1. initially unpassivated aluminum (100) surface with sulfur adsorbed to an areal density of 0.8 atoms/nm², simulation cell with a 1.27 nm² cross-section parallel to the surface: r2SCAN+rVV10 (remark: from a provisional projection) ⟨ICOHP⟩ of S–Al bonds, added S bound to 3 Al -4.44 eV, ⟨ICOBI⟩(S–Al), added S, CN_Al = 3 0.65